{"compound": "(11-20) In3Ga2P4Sb surface", "space_group": "R3m, No. 160", "system": "6.2 Å thin film", "method": "N12-SX", "calculated energy band gap [eV]": 1.04}
{"compound": "YCuBi2", "space_group": "P4/nmm", "method": "HSE06 hybrid DFT", "calculated energy band gap [eV]": 0.00}
{"compound": "MnNiSe2S2", "space_group": "Cm, No. 8", "method": "r2SCAN+rVV10", "calculated energy band gap [eV]": 0.00}
{"compound": "(100) HfNb2N surface", "space_group": "P4/nmm, No. 129", "system": "4.9 Å thin film", "method": "HSE06 hybrid DFT", "calculated energy band gap [eV]": 0.00}
{"compound": "Na2AlF5", "space_group": "C2/m", "method": "AK13", "calculated energy band gap [eV]": 11.06}
{"compound": "CdHg2SeTe2", "space_group": "Imm2", "system": "(100) surface, 4.5 Å film", "method": "HSE06 hybrid DFT", "calculated energy band gap [eV]": 1.83}
{"compound": "MoRuAl", "space_group": "I4mm", "system": "(110) surface, 4.2 Å film", "method": "HSE06 hybrid DFT", "calculated energy band gap [eV]": 0.00}
{"compound": "rock-salt strontium selenide", "space_group": "Fm-3m, No. 225", "method": "HSEsol", "calculated energy band gap [eV]": 2.93, "experimental value": "optical gap 3.73 eV (NaCl type, 300 K, absorption edge)"}
{"compound": "Mn2SnS6", "space_group": "C2/m, No. 12", "method": "rVV10", "calculated energy band gap [eV]": 0.00}
{"compound": "(110) Ta2Pd3 surface", "space_group": "I4/mmm, No. 139", "system": "6.0 Å thin film", "method": "HSE06 hybrid DFT", "calculated energy band gap [eV]": 0.00}
{"compound": "(100) BaAgSi surface", "space_group": "Immm, No. 71", "system": "6.7 Å thin film", "method": "HSE06 hybrid DFT", "calculated energy band gap [eV]": 0.00}
{"compound": "(010) Ti5FeN6 surface", "space_group": "C2/m, No. 12", "system": "8.9 Å thin film", "method": "GGA-PBEsol", "remark": "not the ground state", "calculated energy band gap [eV]": 0.00}
{"compound": "LiFeN", "space_group": "Pmn21", "system": "(100) surface, 7.1 Å film", "method": "N12", "calculated energy band gap [eV]": 0.00}
{"compound": "LiC2HO2", "space_group": "P-1", "method": "HSE06@PBE", "calculated energy band gap [eV]": 4.67}
{"compound": "Cu4Zn2Sn2SeS3Te4", "space_group": "Cm", "method": "GGA-PBEsol", "calculated energy band gap [eV]": 0.00}
{"compound": "(010) MoRhP surface", "space_group": "Pnma, No. 62", "system": "7.8 Å thin film", "method": "r2SCAN+rVV10", "calculated energy band gap [eV]": 0.00}